Computed values

formula  symmetry  case  method  result  observed
CsRbP2O5  No. 1  -  HSE06+BSE  E_B of the lowest-lying direct exciton 2.341 eV; lowest dipole-allowed exciton energy 3.501 eV; refractive index at λ = 589 nm from the Bethe–Salpeter equation 1.698  -
S (sulfur)  No. 154  -  G0W0+BSE  E_B of the lowest-lying direct exciton 0.772 eV; lowest dipole-allowed exciton energy 3.632 eV; refractive index at λ = 589 nm from the Bethe–Salpeter equation 2.363  S (orthorhombic, Fddd): refractive index 2.08 (mean over the principal directions)
C3H7PO2  No. 2  at 2 GPa  HSE06+BSE  E_B of the lowest-lying direct exciton 2.552 eV; lowest dipole-allowed exciton energy 4.155 eV; refractive index at λ = 589 nm from the Bethe–Salpeter equation 1.841  -
H2MgF4  No. 12  -  HSE06+BSE  E_B of the lowest-lying direct exciton 1.616 eV; lowest dipole-allowed exciton energy 7.790 eV; refractive index at λ = 589 nm from the Bethe–Salpeter equation 1.437  -
CdPbMg2O4  No. 25  -  HSE06+BSE  E_B of the lowest-lying direct exciton 0.438 eV  -
C14H24Ge2  No. 12  -  G0W0+BSE  E_B of the lowest-lying direct exciton 2.421 eV; refractive index at λ = 589 nm from the Bethe–Salpeter equation 1.635  -
Si2H4O2SSe  No. 7  at 3 GPa  HSE06+BSE  E_B of the lowest-lying direct exciton 1.225 eV; lowest dipole-allowed exciton energy 3.994 eV; refractive index at λ = 589 nm from the Bethe–Salpeter equation 2.294  -
Tl2ZnF4  No. 139  -  HSE06+BSE  E_B of the lowest-lying direct exciton 0.575 eV; E_onset (α = 10 μm⁻¹) 4.262 eV; reflectivity at 589 nm 11.88 %; n(589 nm) 2.052  -